First-principles data

Compound & Symmetry & Theory & Result \\
\hline
CuNBr & P-3m1 & r2SCAN+D3 & calculated density 4.09 g/cm3; formation energy with respect to competing phases -4 meV atom⁻¹ \\
YOI & P4/nmm, tetragonal & DD-r2SCANH with spin-orbit coupling & energy by which the lowest direct gap exceeds the band gap with the DD-r2SCANH functional 0.22 eV \\